When a Si–Hf defect pair (SiZr–HfZr) in baddeleyite (zirconium oxide) (charge -1, spin 1/2, about C1 symmetry, nucleus: Hf with 7 O at 2.04 to 2.26 Å, part of the defect, 3.45 Å from the atom with the most spin) is calculated with HSE06 hybrid DFT (remark: the isotropic part lacks core polarization), the isotropic ¹⁷⁷Hf hyperfine coupling a is 14.8 MHz and the axial ¹⁷⁷Hf hyperfine coupling b (A∥ = a + 2b) is 0.99 MHz.
We ran r²SCAN on HSE06 geometries on a Sc–F defect pair (ScHf–FO) in baddeleyite-type hafnium dioxide (charge +1, spin 1/2, on the O site with 3 Hf at a mean 2.08 Å, about C1 symmetry, nucleus: Hf with 7 O at 2.04 to 2.23 Å, 2.17 Å from the atom with the most spin) (remark: the isotropic part lacks core polarization) and found that its isotropic ¹⁷⁷Hf hyperfine coupling a is -16.8 MHz and its axial ¹⁷⁷Hf hyperfine coupling b (A∥ = a + 2b) is -0.60 MHz.
When a vacancy–Si defect pair (VO–SiHf) in hafnium zirconate (HfZrO4) (Pc, No. 7) (polar orthorhombic phase, Hf and Zr in alternate (001) planes, charge +1, spin 1/2, on the O site with 2 Hf and 2 Zr at a mean 2.19 Å, about C1 symmetry, nucleus: Hf with 6 O at 2.02 to 2.28 Å, with the most spin) is calculated with HSE06 hybrid DFT (remark: hardly checked against measurements for such a metal; this charge is never the stable one; the isotropic part lacks core polarization), the isotropic ¹⁷⁷Hf hyperfine coupling a is 131 MHz and the axial ¹⁷⁷Hf hyperfine coupling b (A∥ = a + 2b) is 10.8 MHz.
When Hf on Ga's site next to Mg on Ga's site in β-Ga2O3 (C2/m) (charge +1, spin 1/2, on the Ga site with 6 O at a mean 2.00 Å and the Ga site with 6 O at a mean 2.00 Å, about C1 symmetry, nucleus: Hf with 6 O at 1.97 to 2.18 Å, part of the defect, 4.8 Å from the atom with the most spin) is calculated with HSE06 hybrid DFT (remark: the isotropic part lacks core polarization), the isotropic ¹⁷⁷Hf hyperfine coupling a is -0.08 MHz and the axial ¹⁷⁷Hf hyperfine coupling b (A∥ = a + 2b) is 0.02 MHz.